First-principles data

crystal; case; theory; remark; Al 2p3/2 core-level shift with respect to the substrate line [eV]
bare, unpassivated (0001) surface of the α polymorph of Al2O3; "surface Al atom (bonded to 5 O; 1.6 Å below the adsorbate-free surface's top heavy atom) beside reacted WF6 (split into F4W (on Al and O) and 2 × F (on Al)), θ = 0.73 nm⁻²"; PBEsol ΔSCF on r2SCAN+rVV10 geometries; "its lab check passed, but had no case like this; other products may be lower"; 0.81
clean RuAl(110) surface; "surface Al atom (bonded to 6 Ru and 3 Al, and to C and Co of the adsorbate; 0.1 Å below the adsorbate-free surface's top heavy atom) beside reacted Co(CO)3(NO) (split into C2CoNO3 (on Al and Ru) and CO (on Ru)), θ = 1.00 nm⁻²"; RPBE ΔSCF on r2SCAN+rVV10 geometries; "its lab check passed, but had no case like this; other products may be lower"; 0.40